With PBE, we obtain for a neutral O$_{i}$ center in WNb$_2$CN$_2$ (P3m1) (24-site supercell) a max. displacement of host atoms of 0.681 Å.